Simulation summary

Formula; Space group; Functional; Remark; Alloy formation enthalpy from the P6/mmm parent compounds LaNi3Cu2 and LuNi3Cu2 [meV atom⁻¹]
LaLuNi6Cu4; P6/mmm; DFT-LDA; doubtful: it includes the strain energy of another functional's geometry; 5.102